Calculations on CoZn3 (space group I4/mmm) with r2SCAN with spin-orbit coupling in second variation yield a r2SCAN m_orb at the site with the largest local moment of 0.054 Bohr magnetons.
Calculations on KNi2S2 (space group I4/mmm) with r2SCAN with spin-orbit coupling in second variation yield a r2SCAN m_orb at the site with the largest local moment of 0.086 Bohr magnetons.
With r2SCAN with spin-orbit coupling in second variation, we obtain for SrFeC (space group P4/nmm) a r2SCAN m_orb at the site with the largest local moment of 0.015 Bohr magnetons.
With r2SCAN with spin-orbit coupling in second variation, we obtain for FeGe2 (space group I4/mcm) a r2SCAN m_orb at the site with the largest local moment of 0.048 Bohr magnetons.
Calculations on filled skutterudite SrFe4Sb12 with r2SCAN with spin-orbit coupling in second variation yield a r2SCAN m_orb at the site with the largest local moment of 0.057 Bohr magnetons.
With r2SCAN with spin-orbit coupling in second variation, we obtain for Fe3Co4Ga (space group P4/mmm) a r2SCAN m_orb at the site with the largest local moment of 0.042 Bohr magnetons.
With r2SCAN with spin-orbit coupling in second variation, we obtain for L10 CoPd a r2SCAN m_orb at the site with the largest local moment of 0.093 Bohr magnetons.
Calculations on MnPd5 (space group Cmmm) with r2SCAN with spin-orbit coupling in second variation yield a r2SCAN m_orb at the site with the largest local moment of 0.006 Bohr magnetons.
Calculations on Fe6CoGe (space group R-3m) with r2SCAN with spin-orbit coupling in second variation yield a r2SCAN m_orb at the site with the largest local moment of 0.058 Bohr magnetons.
With r2SCAN with spin-orbit coupling in second variation, we obtain for Y2Mn2Co15 (space group R-3m) a r2SCAN m_orb at the site with the largest local moment of 0.014 Bohr magnetons.
Calculations on Fe5Si2B (space group I4/mcm) with r2SCAN with spin-orbit coupling in second variation yield a r2SCAN m_orb at the site with the largest local moment of 0.054 Bohr magnetons.
With r2SCAN with spin-orbit coupling in second variation, we obtain for Mn6FeZnN2 (space group P4/mmm) a r2SCAN m_orb at the site with the largest local moment of 0.011 Bohr magnetons.
Calculations on FeZn (space group P4/mmm) with r2SCAN with spin-orbit coupling in second variation yield a r2SCAN m_orb at the site with the largest local moment of 0.053 Bohr magnetons.
Calculations on rhombohedral FeF3 (space group R-3c) with r2SCAN with spin-orbit coupling in second variation yield a r2SCAN m_orb at the site with the largest local moment of 0.009 Bohr magnetons.
Calculations on Gd4Te7 (space group P-4m2) with r2SCAN with spin-orbit coupling in second variation yield a r2SCAN m_orb at the site with the largest local moment of 0.021 Bohr magnetons.
With r2SCAN with spin-orbit coupling in second variation, we obtain for Fe3Ni2 (space group P4/mmm) a r2SCAN m_orb at the site with the largest local moment of 0.041 Bohr magnetons.
Calculations on Mn7GeN2 (space group P4/mmm) with r2SCAN with spin-orbit coupling in second variation yield a r2SCAN m_orb at the site with the largest local moment of 0.001 Bohr magnetons.
Calculations on Fe3PbGe2 (space group Cmmm) with r2SCAN with spin-orbit coupling in second variation yield a r2SCAN m_orb at the site with the largest local moment of 0.084 Bohr magnetons.
With r2SCAN with spin-orbit coupling in second variation, we obtain for Tc2FeB2 (space group P4/mbm) a r2SCAN m_orb at the site with the largest local moment of 0.064 Bohr magnetons.
Calculations on TiFeSb (space group F-43m) with r2SCAN with spin-orbit coupling in second variation yield a r2SCAN m_orb at the site with the largest local moment of 0.050 Bohr magnetons.